Calculated properties

MgTiNi2Bi2 (space group P-4m2)
functional: r2SCAN
calculated band gap: 0.17 eV

Rb2PdCr9S16 (space group P-1)
functional: r2SCAN
calculated band gap: 0.23 eV

eta-Mo3Fe3N (space group Fd-3m)
functional: r2SCAN
calculated band gap: 0.00 eV

Cs2BaSrI6 (space group R3)
functional: r²SCAN+rVV10
calculated band gap: 4.38 eV